Calculated properties

reaction Zr(cyclo[C(CH2)CHCHCHCH])(CH3O)(MeCp)(CH3)* → Zr(CH3O)(MeCp)(CH3)* + cyclo[C(CH2)CHCHCHCH]* on Al-terminated D023-ZrAl3(110) by rev-vdW-DF2 (remark: the saddle is mainly another motion than the bond's breaking) -> Zr-C bond length in the transition state (breaking bond) 2.45 Å, magnitude of the imaginary frequency at the transition state in the rigid-slab approximation 58 cm-1, q_ads(TS), net Bader charge -1.54 e, zero-point energy correction to the forward activation energy -0.05 eV